r²SCAN+U predicts that LaNpO4 (R-3m, rhombohedral) (remark: the magnetic order is undecided) has a maximum magnetic moment on an individual atom of 1.83 μB, a magnetization of 0.28 T and an energy change from FM to the most stable non-FM ordering of 0.0 meV per magnetic atom.

r²SCAN+U predicts that AgCu4Ta3O12 (P-1, triclinic) has a calculated minimum direct energy gap of 1.69 eV.

r2SCAN meta-GGA predicts that NbS2 (R-3m) has a charge-current spin polarization Pj (majority spin positive) of 0.00 %, a smallest unscreened plasma frequency for any polarisation direction of 1.52 eV, a maximum directional plasma frequency ωp,max of 5.31 eV, a bulk resistivity times mean free path, ρ0λ of 13.6 10⁻¹⁶ Ω m², a best-axis ρλ product of 9.6 10⁻¹⁶ Ω m² and a (ρλ)_max (worst axis) of 83.5 10⁻¹⁶ Ω m².

rev-vdW-DF2 gives NaWN2 (R-3m, rhombohedral) a formation energy per atom of -0.51 eV per atom.

r²SCAN+rVV10 predicts that Cs4Te3SeS2 (P1, triclinic) has a K0 of 16 GPa.

Boltzmann equation in r²SCAN predicts that YOsBeB (Pna2_1, orthorhombic) (temperature: 300) has a directionally averaged lattice contribution to the thermal conductivity at 300 K (DFT, r2SCAN) of 16.7 W m-1 K-1, a smallest principal value of the lattice thermal conductivity tensor at 300 K from the Boltzmann transport equation with r²SCAN of 14.87 W m-1 K-1, a r2SCAN Boltzmann-transport lattice thermal conductivity anisotropy (highest/lowest direction) at 300 K of 1.23, a ⟨Γ/ω⟩ (phonon BTE, r2SCAN, 300 K) of 0.52 % and a proportion of κL due to wave-like phonon tunnelling at 300 K (Boltzmann equation, r2SCAN) of 0.53 %.

r2SCAN meta-GGA gives RhCuAl3 (P3m1) a shear elastic modulus of 83 GPa and an elastic modulus (E) of 206 GPa.

rev-vdW-DF2 gives ScInSb2B3N3Te6 (P3) a formation energy per atom of -0.75 eV per atom.

G0W0 from r²SCAN gives Hf3TaN4 (Pm-3m, cubic) an excited-electron lifetime at 2 eV from one-shot GW of 5.7 fs, an inelastic mean free path (IMFP) of 2 eV electrons from G₀W₀ of 3.6 nm, an inelastic mean free path (IMFP) of 5 eV electrons from G₀W₀ of 1.2 nm, an inelastic lifetime τ of 2 eV holes in the G0W0 approximation of 5.3 fs and a hole λ_inel (2 eV, G₀W₀) of 5.3 nm.

HSE06 hybrid DFT predicts that SnTa2O6 (Pbcn, orthorhombic) has a calculated bandgap energy of 3.81 eV.

r2SCAN meta-GGA predicts that MgPtIn (F-43m, cubic) has a K0 of 93 GPa.

r²SCAN+rVV10 predicts that Sm3Bi4(001) (P4/nmm, tetragonal) has a surface energy γ of 0.47 J m-2.

As measured, ZnV2O6 (C2) has a density of 4350 kg/m³, or 4.35 g/cm³. r2SCAN meta-GGA predicts that ZnV2O6 (Pbcn, orthorhombic) has a D_calc of 4.84 g/cm^3, a ΔE vs. competing phases of 11 meV per atom and an atomization energy per atom of 5.42 eV per atom.

r2SCAN meta-GGA gives Na2HgSiO4 (I-42m, tetragonal) an atomic volume of 13.8 Å³/atom.

r²SCAN+rVV10 gives LiIrSn4 (I4/mcm, tetragonal) a maximum directional plasma frequency ωp,max of 3.61 eV and a difference between the maximum and minimum plasma frequencies of 1.75 eV.

r²SCAN+rVV10 predicts that Si3B4O12 (P1) has a shear elastic modulus of 17.1 GPa and an elastic modulus (E) of 41.6 GPa.

HSE06 hybrid DFT gives SrCrO2 (P4/mmm, tetragonal) (remark: without spin-orbit coupling) a HSE06 hole complexity factor of 3.3, a minimum effective mass of holes over all directions at the HSE06 level of 2.08 m0, a smallest HSE06 direct gap between the top two valence bands near the band edge of 0.42 eV, an assured hole Fermi surface complexity factor (HSE06) of 3.3 and an assured m*_DOS,h (HSE06) of 5.47 m0.

r2SCAN meta-GGA predicts that ordered Ga0.5Al0.5N (P3m1, trigonal) (temperature: 300) has a c-axis phonon thermal conductivity κph at T = 300 K (Boltzmann transport equation, r²SCAN meta-GGA) of 135.87 W m-1 K-1.

r²SCAN+rVV10 predicts that KTiAs (P4/nmm, tetragonal) has a K0 of 32 GPa.

Boltzmann equation in PET-MAD, on a structure that the potential relaxed and DFT didn't gives ScSbS3 (P2_1/m, monoclinic) (temperature: 300) a coherence (tunnelling) conductivity normalised to total κL at 300 K (BTE, MLIP force constants) of 4.86 %, a τ_4ph⁻¹/τ_tot⁻¹ for heat-carrying phonons at T = 300 K (machine-learned potential, Boltzmann equation) of 7.8 %, a phonon mean free path at 50% cumulative lattice thermal conductivity at 300 K (BTE, machine-learning potential) of 13.5 nm, a 300 K lattice thermal conductivity (LTC) along a from the Peierls–Boltzmann equation using a machine-learned potential of 1.63 W m-1 K-1, a lattice contribution to the thermal conductivity along b at 300 K (Boltzmann transport, ML interatomic potential) of 6.58 W m-1 K-1 and a c-axis lattice thermal conductivity at 300 K from the Boltzmann transport equation with a machine-learned potential of 0.97 W m-1 K-1.

r2SCAN meta-GGA gives Mn3FeGe4 (R3, rhombohedral) a K0 of 91 GPa.

AMSET (r²SCAN's bands fitted to HSE06's, with spin-orbit coupling) predicts that ordered GeSe0.5S0.5 (Pmc2_1, orthorhombic) has an AMSET-calculated electron mobility μe at 300 K of 140 cm²/(V s), an AMSET power factor at 300 K and optimal electron doping of 24.6 μW/(cm K²), a Seebeck coefficient calculated with AMSET at 300 K and an electron concentration of 10¹⁹ cm⁻³ of -224 uV/K, a ZT at optimal n-type doping (T = 300 K, assumed κL) of 0.39, an AMSET electron mobility along the second-best axis at 300 K of 34 cm²/(V s) and a polar optical phonon scattering rate of electrons in the pure crystal at 300 K of 42.2 per ps.

r2SCAN meta-GGA predicts that YbMn4Be10As10 (C2/m) has a net magnetization of 0.00 μ_B/atom.

r²SCAN with the gap of HSE06, with independent particles predicts that K4Ba2Y2Se6IBr (Pm, monoclinic) has an extinction coefficient κ of the film at a wavelength of 193 nm of 1.17 and a real part of the film's complex refractive index at 193 nm of 2.18.

HSE06 hybrid DFT gives RbZnBrCl2 (Pnma) a calculated minimum direct energy gap of 5.10 eV.

r2SCAN meta-GGA gives In8Pb2Sn (C2/m, monoclinic) a D_calc of 8.00 g/cm^3, an atomization energy per atom of 2.52 eV per atom and an electronic density of states at the Fermi level N(EF) of 0.45 per eV per atom.

HSE06 hybrid DFT predicts that CaMgS2 (R-3m, rhombohedral) (temperature: 300) has a lattice thermal conductivity along the most conductive direction at 300 K from the Boltzmann transport equation with HSE06 of 9.42 W m-1 K-1, a κL,avg (300 K, isotopically pure, BTE, HSE06) of 8.82 W m-1 K-1, a proportion of heat-carrying phonon scattering due to 4-phonon interactions at 300 K (Peierls-Boltzmann equation, HSE06 hybrid functional) of 18.8 %, a phonon mean free path at which the normalized cumulative κL reaches 0.5 (BTE with HSE06, T = 300 K) of 13.4 nm, a κph(300 K) along a from HSE06 Boltzmann transport calculations of 8.07 W m-1 K-1 and a bb component of the lattice thermal conductivity tensor at 300 K (BTE with HSE06 force constants) of 8.07 W m-1 K-1.

HSE06 hybrid DFT predicts that Rb2CuZnSiAs3 (Pm, monoclinic) has a calculated bandgap energy of 0.98 eV.

r²SCAN, from the optical spectrum gives Lu5Zr2TiN8 (C2/m) a Drude plasma energy ħω_p of 5.26 eV.

HSE06 hybrid DFT gives RaBeSiS4 (I-4, tetragonal) a calculated bandgap energy of 3.96 eV.

r2SCAN meta-GGA predicts that YIn2Ga3O9 (P6_3cm, hexagonal) has a net magnetization of 0.00 μ_B/atom.

r2SCAN meta-GGA predicts that TaVIr2Ge2(110) (I-42d, tetragonal) has a surface energy γ of 2.47 J m-2.